First-principles data

When monoclinic Lu2B2O4SeS [Cm] is calculated with optB88-vdW, the average volume per atom is 18.0 A^3/atom.
When tetragonal W2SeO5 [I4/mmm] is calculated with r²SCAN, the mass density is 6.989 g/cm³, the mean nearest-neighbour (NN) spacing is 1.976 angstrom, the cell parameter a is 5.328 angstrom, the cell parameter along the c axis is 8.816 angstrom, the avg. distance from O to its 2 NNs is 1.911 angstrom and the avg. distance from Se to its 2 NNs is 2.450 angstrom.
We ran r2SCAN+D3(BJ) on trigonal Zr2S2SeTe [P3m1] (+0.5% biaxial strain in the (0001) plane) and found that its ε⊥ (normal to the (0001) plane) is -0.280 %.
We ran PET-MAD-S 1.6 (machine-learned potential) on tetragonal Li2SrSiS4 [I-42m] and found that its lowest ω_opt(Γ) (< 0 if imaginary) is 111.7 1/cm.
We ran PBEsol on rhombohedral CuIn4Sb4S [R3m] (remark: without LO-TO splitting) and found that its highest optical phonon frequency at Γ is 306 1/cm.
We ran rMS-RPBEl on monoclinic Mg2CdHgZnSe5 [Cm] (remark: doubtful: it includes the strain energy of another functional's geometry) and found that its enthalpy of formation is -0.75 eV/atom.
When orthorhombic Au2Pt [Immm] (on the lattice of Rh2Pt) is calculated with r2SCAN+D3(BJ)-ATM, the computed bandgap energy is 0.00 eV.
When rhombohedral ordered AlP0.8Sb0.2 [R3m] (+1% biaxial strain in the (0001) plane, other dimensions held) is calculated with PET-OMAD-S (machine-learned potential), the E_strain is 2.407 meV/atom and the ⟨σ∥⟩ (tension positive) is 1.701 GPa.
We ran PBEsol on Zr4C2AsSe [P-6m2] and found that its computed bandgap energy is 0.00 eV.
We ran HSE06 on orthorhombic ScTaO4 [Pnc2] and found that its average volume per atom is 11.6 A^3/atom.
When cubic BaPt4Zn [F-43m] is calculated with PET-OMat-S (machine-learned potential), the enthalpy of formation is -0.41 eV/atom.
We ran r2SCAN+SOC on hexagonal SrAg3AlGa [P63/mmc] and found that its computed bandgap energy is 0.00 eV.
We ran PBEsol on orthorhombic InGa6P7 [Imm2] (+1.6% biaxial strain in the (001) plane) (remark: without LO-TO splitting) and found that its highest optical phonon frequency at Γ is 371 1/cm.
When hexagonal TiPtSi [P63mc] is calculated with LAK, the electronic density of states near the Fermi level (within about 0.2 eV) is 0.312 states/eV per atom.
When orthorhombic SrMgZn2F8 [Cmmm] (+2.4% biaxial strain in the (001) plane, other dimensions held) is calculated with HSE06, the computed direct band gap is 7.145 eV.
When AgAlSnS4 [I-4] (+1.6% biaxial strain in the (001) plane) is calculated with r²SCAN, the lowest ω_opt(Γ) (< 0 if imaginary) is 57.04 1/cm, the ⟨ε∞⟩ is 5.602, the mean long-wavelength refractive index is 2.367 and the birefringence n∥ − n⊥ relative to the optic axis is -0.064.
When monoclinic BiSbSe2Te [P21/m] (at 1 GPa) is calculated with rVV10, the average volume per atom is 30.3 A^3/atom.
When orthorhombic LaV2CoIr [Cmcm] is calculated with HSE06, the computed bandgap energy is 0.00 eV.
When Sc2Ni2Ge [Immm] is calculated with HSE03, the lowest ω_opt(Γ) (< 0 if imaginary) is 120.1 1/cm.
We ran PET-OMat-S (machine-learned potential) on trigonal KNaAsH [P3m1] and found that its Hill shear modulus is 7.07 GPa, its Young's modulus E in the Hill approximation is 18.30 GPa, its elastic stiffness constant C11 is 36.47 GPa, its elastic stiffness constant C12 is 15.53 GPa, its elastic stiffness constant C13 is 4.04 GPa and its elastic stiffness constant C33 is 21.79 GPa.
When orthorhombic MoTa2NbC4 [Pmmm] is calculated with SG4, the computed bandgap energy is 0.00 eV.
When tetragonal Mg2AgAlS4 [I-42m] is calculated with HSE06, the computed bandgap energy is 3.48 eV.
We ran HSE06 on rhombohedral Ca4N2ClI [R-3m] (+1.2% biaxial strain in the (11-20) plane) and found that its average volume per atom is 21.3 A^3/atom.
We ran PBEsol on monoclinic In4As2NP [Cm] and found that its enthalpy of formation is -0.01 eV/atom.